According to r2SCAN, Sc2PtB6 [Pbam] has a permittivity at 633 nm (ε1) of 5.8 and a permittivity at 633 nm (ε2) of 13.
At the r²SCAN shifted to the HSE06 gap level, CuIrS2 [P2/m] shows a refractive index at long wavelengths of 3.55, an electronic permittivity of 12.6, a refractive index at 589 nm of 4.04, a birefringence at long wavelengths of 0.448, a birefringence at 589 nm of 0.408 and an onset of direct absorption at 1 per μm of 1.30 eV.
According to r2SCAN, TlV3O12Se2 [P63] has an energy above hull of 0.0 meV/atom, a cohesive energy of 4.89 eV/atom, a density of 4.64 g/cm³ and a formation energy with spin-orbit coupling of -1.808 eV/atom.
At the r²SCAN+rVV10 level, beta-CuSe shows a width of hyperbolic range of 0.32 eV and a mean interband ε2 from 800 to 2500 nm of 25.
At the r2SCAN level, Ag4SbSe5 [I4/m] shows a mean interband ε2 from 800 to 2500 nm of 29.
At the r²SCAN+rVV10 shifted to the HSE06 gap level, H2TeO4 [P21/c] shows an onset of direct absorption at 1 per μm of 4.47 eV, a calculated onset above band gap of 0.63 eV, an onset of direct absorption at 10 per μm of 4.84 eV, a direct absorption at 589 nm of 0.00 per μm and an efficiency of an ideal solar cell 0.5 μm thick by direct absorption of 0.0 %.
At the r²SCAN+U level, NpBa2K3O6 [C2/m] shows a formation energy of -2.61 eV per atom.
According to r2SCAN, AlRhLi2 [F-43m] has a bulk modulus of 87 GPa.
At the r2SCAN level, Na2CaPaS4 [P2/m] shows a nearest neighbours (Pa–S) of 2.71 Å, a nearest neighbours (Ca–S) of 2.83 Å and a nearest neighbours (Na–S) of 2.87 Å.
At the HSE06 level, CeLaCs2Se4 [P-3m1] shows a calculated least direct gap of 2.97 eV.
At the r2SCAN level, Rb3ErP2O8 [P-3m1] shows a density of 4.54 g/cm³.
According to r2SCAN, Ag2SrP4O12 [P4/nbm] has a nearest neighbours (P–O) of 1.49 Å, a nearest neighbours (Ag–O) of 2.40 Å and a nearest neighbours (Sr–O) of 2.59 Å.
At the r²SCAN+U level, LiTaMo2O6 [R3] shows an electron density of states mass of 9.2 m_e, an effective density of conduction states at 300 K of 7e+20 per cm³, a distance to the next conduction band of its spin of 0.15 eV, a hole mass of 12 m_e, a hole density of states mass of 9.3 m_e and an effective density of valence states at 300 K of 7.2e+20 per cm³.
At the r2SCAN level, Al8Mn4Sm [I4/mmm] shows a nearest neighbours (Mn–Mn) of 2.55 Å, a nearest neighbours (Mn–Al) of 2.59 Å and a nearest neighbours (Sm–Al) of 3.07 Å.
At the r²SCAN+rVV10 level, Fr3As2Br9 [P-3m1] shows a nearest neighbours (As–Br) of 2.51 Å and a nearest neighbours (Fr–Br) of 3.79 Å.
At the r2SCAN level, Ga2CuIr2FeHf2 [P-4m2] shows a net magnetic moment of 0.00 μB per atom.
At the r2SCAN level, NiSrSi [P21/c] shows an elastic constant (C46) of -4.5 GPa.
According to r²SCAN shifted to the HSE06 gap, BiCd(BF4)F6 [P21/c] has a refractive index at 589 nm (at 9° from a) of 1.53, a refractive index at 589 nm (nearly perpendicular to the ab plane) of 1.54 and a refractive index at 589 nm (along b) of 1.55.
According to r2SCAN, NbCa3O6 [P21/c] has a shear modulus of 54.2 GPa, a Young's modulus of 141 GPa, a Poisson ratio of 0.30, a density of 3.87 g/cm³, a hydrostatic bulk modulus of 117 GPa and a universal anisotropy index of 0.27.
According to r2SCAN, La2PdPt4Sn3 [P-4m2] has an interband ε2 (0.5 eV) of 54, an interband ε2 (0.75 eV) of 35, an interband ε2 (1 eV) of 28, an interband ε2 (1.25 eV) of 23, an interband ε2 (1.5 eV) of 16 and an interband ε2 (2 eV) of 14.
According to r2SCAN, Ga2Ba4O7 [P21/c] has an electron mass (at 30° from [101]) of 0.41 m_e, an electron mass (along b) of 0.44 m_e and an electron mass (at 16° from [10−1]) of 0.45 m_e.
At the r2SCAN level, In2RuLa6 [P-62m] shows a net magnetic moment of 0.16 μB per atom.
According to r2SCAN, InNiY [Pnma] has a plasma frequency of 3.34 eV, a rms Fermi velocity of 3.81 ×10⁵ m/s, a resistivity times mean free path of 18.1 ×10⁻¹⁶ Ω m², a lowest plasma frequency of 2.72 eV, a highest plasma frequency of 3.69 eV and a resistivity times mean free path along best axis of 15.2 ×10⁻¹⁶ Ω m².
At the r2SCAN level, MgY3 [P4/mmm] shows an interband ε2 (0.5 eV) of 57, an interband ε2 (0.75 eV) of 39, an interband ε2 (1 eV) of 29, an interband ε2 (1.25 eV) of 22, an interband ε2 (1.5 eV) of 17 and an interband ε2 (2 eV) of 16.